Computed values

Task: estimate the HSE06 result for a hydrogen interstitial defect neighboring an indium monovacancy in indium monophosphide (InP) (charge -1, spin 1/2, about Cs symmetry, nucleus: H with 1 P at 1.42 Å, part of the defect, 3.41 Å from the atom with the most spin).
Answer: isotropic ¹H HFCC a$_{iso}$ 0.80 MHz, T(¹H) (A∥ = A$_{iso}$ + 2T) 2.01 MHz and atomic spin population (Voronoi partitioning) 0.013 electrons